Calculated properties

With r²SCAN, we obtain for substitutional Cl on Al sites at the (101)[010] symmetric tilt grain boundary of θ-phase CuAl₂ (on an Al site at a distance of 2.4 Å from the grain boundary plane, 1 solute atom per 0.92 nm² of boundary) (remark: not checked against measurements; a lower structure of the clean boundary exists; the solute relaxes over 1 Å off that site) a ΔE_seg from a substitutional site in bulk CuAl₂ (negative = attractive) of -0.38 eV.
With r²SCAN, we obtain for Cu substituting for Al at the metastable form of the coincidence interface of Al-terminated θ-CuAl2(001) with Ta-terminated WC-type TaN(0001) (one antisite atom per 1.08 nm², matched at 3:15 surface cells, rotated by 15°, TaN strained by 0.1% and -3.7%) (remark: not checked against measurements; an idealized interface, with no sites tried inside the TaN; the clean interface may be only metastable) an energy change on moving the solute from a substitutional site in bulk CuAl₂ to the most stable segregation site of -0.24 eV.
With r2SCAN+rVV10, we obtain for Si substituting for Al at the coincidence interface of Al-terminated θ-CuAl2(001) with two sheets of graphene (substituting on the most open Al site, one solute atom per 1.08 nm², matched at 3:20 surface cells, rotated by 15°, graphene strained by 3.5% and -0.4%) (remark: not checked against measurements; an idealized interface, with no sites tried inside the graphene) a ΔE_seg from a substitutional site in bulk CuAl₂ (negative = attractive) of -0.26 eV.
With r²SCAN, we obtain for Al substituting for Cu at the coincidence interface of Al-terminated θ-CuAl2(001) with O-terminated α-quartz SiO2(0001) (antisite in place of Cu, 2.2 Å away from the interface plane, areal density one antisite per 1.08 nm², 3:5 cell matching, rotation angle 15°, SiO₂ in-plane strains of 3.5% and -0.4%) (remark: not checked against measurements; an idealized interface, with no sites tried inside the SiO2; the partner has distorted) a ΔE_seg from a substitutional site in bulk CuAl₂ (negative = attractive) of 0.54 eV.
Calculations on Cu substituting for Al at the coincidence interface of Al-terminated θ-CuAl2(001) with Ti(0001) (substituting on the most open Al site, one antisite atom per 1.08 nm², matched at 3:15 surface cells, rotated by 15°, Ti strained by 0.1% and -3.6%) with r²SCAN (remark: not checked against measurements; an idealized interface, with no sites tried inside the Ti; the partner has distorted; may not be fully relaxed; the host has moments that may be an artifact; the interface was relaxed in a higher electronic state; the antisite atom relaxes over 1 Å off that site) yield a ΔE_seg from a substitutional site in bulk CuAl₂ (negative = attractive) of -0.08 eV.